compound, symmetry, system, method, remark, result
AgMnO2, P2/c, -, GAM, -, density of states within about 0.4 eV of the Fermi energy 0.348 states/eV per atom; largest atomic spin magnetic moment 3.132 Bohr magnetons
SrP, C2/m, -, SOGGA, -, formation energy -0.81 eV/atom
TiNiGe, P-62m, -, MACE-MPA-0 (machine-learned potential), -, bulk modulus B 159 GPa
ordered GaTe0.5S0.5, P63mc, -, PBEsol+D3(BJ), without LO-TO splitting, highest optical phonon frequency at Γ 323 cm⁻¹
LiAg2In3O6, C2/m, -, DFT-PBEsol, -, calculated direct band gap 0.783 eV
Al2S3, I41md, -, DFT-r2SCAN, doubtful: two programs disagree under PBEsol, avg. NN distance r_NN 2.231 angstrom; length of lattice vector c 10.58 angstrom; average distance from the Al site to its 4 nearest neighbors 2.273 angstrom
IrCu2, Immm, -, DFT-HSE06, -, lowest ω_opt(Γ) (< 0 if imaginary) 118.7 cm⁻¹
Pb3Ge2Se2Te3, R3m, -, BLYP, doubtful, orientationally averaged effective hole mass (harmonic average) 0.199 m₀
ScGe2GaSeS4, Cm, on the lattice of ScGe2SbSeS4, M05, -, calculated direct band gap 2.075 eV
AgCu6Si, P-6m2, -, PET-MAD-S 1.6 (machine-learned potential), -, stiffness matrix element C44 41.65 GPa; Poisson's ratio ν_H in the Hill approximation 0.340; isotropic aggregate V_P 4.766 km/s; polycrystalline shear wave velocity 2.349 km/s; Debye temperature from elastic constants 339.9 K
Na2TlCl3, Immm, -, DFT-PBEsol, -, V/N 25.7 Å^3/atom
AlGaTe3, Cc, "+2% biaxial strain in the (100) plane, other dimensions held", DFT-HSE06, -, lowest ω_opt(Γ) (< 0 if imaginary) 36.43 cm⁻¹